We ran r2SCAN on HSE06 geometries on Sc at the Al position next to Zr at the Al position in AlN (charge 0, spin 1/2, about C1 symmetry, nucleus: Al with 4 N at 1.86 to 1.91 Å, 3.08 Å from the atom with the most spin) (remark: the isotropic part lacks core polarization) and found that its a_iso(²⁷Al) is -1.15 MHz and its ²⁷Al dipolar hyperfine coupling b (A_∥ = a_iso + 2b) is 4.12 MHz.
When a surface Hf atom (bonded to 6 O, and to O of the adsorbate; 1.2 Å below the adsorbate-free surface's top heavy atom) beside adsorbed atomic O on bare monoclinic HfO2(001) (coverage 0.95 per nm²) is calculated with r2SCAN+rVV10 (remark: the surface is metastable, as it has a lower form), the shortest Hf-O bond distance is 2.03 Å, the longest Hf–O bond length is 2.25 Å and the Hf–O(ads) bond length is 2.09 Å.
We ran rev-vdW-DF2 on r2SCAN+rVV10 geometries on the reaction Si-N + H2 → Si-H + H-N of one molecule with one Si-N bond in glassy Hf2Si2O5N2 (at one 1.74 Å bond picked as typical, with the attacked Si bonded to 1 O and 3 N, and the leaving N to 2 Si and 1 Hf at angles of 91° and 138° to the bond) (remark: not checked against measurements; a learned potential made the glass; the search is unsure in glasses with a metal) and found that its pre-reactive complex energy relative to the separated reactants (free molecule and empty glass) is -0.16 eV.
We ran DFT (r2SCAN) on Sb-on-Si substitution at the tetragonal-MoSi2(110)/Ru(0001) coincidence interface (one solute atom per 1.24 nm², with Ru strained 1.6% and 1.3% to fit a 7:19 surface-cell match at 4.2° rotation) (remark: this method missed its lab check; an idealized interface, with no sites tried inside the Ru; the conductor would break within itself first) and found that its solute-induced change in the work of separation per solute atom in the Rice-Wang model, solute on the MoSi2 side after fracture (negative = embrittling) is -2.09 eV and its solute-induced change in the work of separation per unit area, with the solute left on the MoSi2 fracture surface is -0.27 J/m^2.
We ran LAK on r2SCAN geometries on hexagonal AlN (P63mc) with Ge substituting for 2.78% of the Al atoms (1.3×10²¹ cm⁻³) (regularly spaced neutral dopants, constrained to the pristine r2SCAN cell, no SO coupling) (remark: not checked against measurements; the conduction band edge is ill-defined) and found that its doping-induced energy shift of the lowest sublevel of the split minority-spin conduction band minimum is -0.542 eV, its weight of the conduction band minimum (CBM) state in its lowest split level, minority spin is 53 %, its shift of the second-lowest minority-spin CBM-derived level upon doping is 0.437 eV and its spectral weight of the second-lowest CBM-derived level (minority spin) is 46 %.
We ran DFT (PBEsol) on polar o-ZrO2 with 6.25% of the cations replaced by Nd and 1.56% of the O sites left vacant as compensation (coherently strained (001) film, 0% biaxial, disorder represented by one Zr30Nd2O63 quasirandom cell, single ferroelectric domain, 1-axis long, 3-axis parallel to the fluorite-referenced polarization) (remark: not checked against measurements) and found that its d33,f along the film normal is -4.69 pm/V.
We ran r2SCAN+rVV10//rev-vdW-DF2 on the surface step CHCHCCH* + O* → CHCCHC* + OH* on the (100) face of iridium (remark: the same calculation in rev-vdW-DF2 missed its lab check) and found that its reaction barrier referenced to the separately adsorbed reactants is 1.00 eV.
We ran DFT (r2SCAN) on Zn solute at the (20-21)[1-210] STGB in hcp Ru (substitutional at Ru site, 4.18 solute atoms/nm²) and found that its nearest-neighbour Zn–Ru spacing (minimum) is 2.68 Å, its minimum Zn-Zn internuclear distance is 2.70 Å, its Bader charge of the Zn solute is 0.28 e and its increase in normal expansion over the pure, solute-free grain boundary is 0.03 Å.
We ran DFT (r2SCAN) on an O atom (bonded to 2 Ga and 1 Zn; 3.00 Å from the defect) at an O vacancy (charge 0; the missing O was bonded to 2 In, 1 Ga and 1 Zn; nearest metals Zn at 1.4 Å, In at 1.8 Å, In at 2.3 Å, Ga at 2.7 Å and Ga at 3.8 Å) in amorphous InGaZnO_x (In/Ga/Zn molar ratio 2/3/1) (remark: such values missed their lab check; a learned potential made the glass) and found that its electric quadrupole coupling constant C_Q of the O-17 nucleus is 6.45 MHz and its electric field gradient asymmetry parameter is 0.61.
When C2H2 adsorbate on D0₂₃-type ZrAl3(110), Al termination is calculated with detailed balance with unit sticking on rev-vdW-DF2 (remark: this method missed its lab check on binding energies), the lg(k_des/s⁻¹) at T = 200 °C is -9.3, the lg(k_des/s⁻¹) at T = 300 °C is -4.7 and the lg(k_des/s⁻¹) at T = 400 °C is -1.4.
We ran r2SCAN+rVV10 on diamond(111), with one H on each top C atom, after adsorbing 1.1 HF per nm² (surface area of 0.88 nm² per cell) (remark: a rebuilt layer, which a real surface needn't reach; this coverage is unstable against its neighbours, or a lower structure was missed; this method missed its lab check on level shifts) and found that its valence-band maximum (VBM) of the upper half-slab on the absolute vacuum scale is -4.25 eV and its local LUMO energy in the slab's upper half (vacuum level as zero) is -0.59 eV.
When the gas-phase protolysis MoCp2Cl2 + CH3OH → Mo(CH3O)CpCl2 + CpH is calculated with PW6B95-D3(BJ)//ωB97X-D3(BJ) (remark: the same calculation in ωB97M-V missed its lab check on activation energies), the H(TS) − H(separated reactants) at 298 K on the triplet (S = 1) surface is 112.0 kJ/mol.